Q: What does r2SCAN+D3(BJ) give for substitutional germanium on the antimony site (next to 3 S and 3 Te) in Sb2S2Te in R3m, no. 160 (1 in 14) (remark: doubtful: the cells may differ in a second way, such as a distortion that only some of them made, so their differences needn't come from the stated change)?
A: The lattice constant a is 4.110 Å, the lattice constant c is 28.33 Å, the mean distance from the doped site to its 6 nearest neighbours is 3.010 Å and the change in volume per atom is 3.264 %.